Simulation summary

Hf6CoPd2 in Amm2, (010) surface, 20.6 Å film by r2SCAN+rVV10 => work function φ 4.34 eV
CoAl5 in P-3m1, (10-10) surface, 7.3 Å film by PBEsol (remark: doubtful) => degree of spin polarisation around EF -5.82 %
rhombohedral aluminium (Al) in R-3m, (10-11) surface plane, 12.2 Å thin film by HSE06 (remark: doubtful: it includes the strain energy of another functional's geometry) => surface energy 0.87 J/m²; vs measured: Al (Fm-3m): mean surface energy 1.1 J/m² (300 K, approximate)
tetragonal TaNb2Mo3(101) surface in P4/mmm, 12.1 Å thin film by r2SCAN+SOC => mean density of states in a window of roughly ±0.2 eV centred on EF 0.837 states/eV per atom
monoclinic LaAg8Cu4 in C2/m by r2SCAN => mean density of states in a window of roughly ±0.4 eV centred on EF 0.342 states/eV per atom
triclinic SnSi6CGe6 in P1, neutral V_Ge (site 6 of 6), 28-atom supercell, referenced to the pure elements by AM05 (remark: doubtful: it includes the strain energy of another functional's geometry) => formation energy 1.31 eV
ZnMoO4 in P2/c, Si substituting for Zn, 1 in 4 by HSE06 (remark: doubtful) => cell spin magnetic moment 2 Bohr magnetons
orthorhombic SrY2Te4 in Cmcm by PBEsol (remark: doubtful: the gap is so narrow that the bands may be inverted) => electron band mass 0.41 m_0
hexagonal LiBa2AgP2 in P-6m2 by r2SCAN+D3(BJ)-ATM+SOC (remark: doubtful: it includes the strain energy of another functional's geometry) => E_f -1.01 eV/atom
trigonal Cd4HgZnSe6 in P3m1, Ag_Cd (site 3 of 4), 1-in-16 replacement by r2SCAN+rVV10 (remark: doubtful: the moment doesn't fit the electron count, so bands are partly filled on this k-mesh) => cell spin magnetic moment 0.556 Bohr magnetons, largest atomic spin magnetic moment 0.076 Bohr magnetons
tetragonal Cs2AgCuCl6 in I4/mmm by r2SCAN => D_calc 3.953 g/cm3, mean NN distance 2.551 Å, unit cell dimension a 7.100 Å, c lattice constant 10.83 Å, ⟨dNN⟩ for Cl 2.291 Å
tetragonal FeNi7 in I4/mmm, neutral V_Ni (next to 12 Ni), 32-atom host supercell, Ni-rich regime by r2SCAN (remark: doubtful: it includes the strain energy of another functional's geometry) => formation energy 1.48 eV